First-principles data

InAlO3(100) surface (Pnma), 7.9 Å film by HISS+SOC → ionisation energy 8.3 eV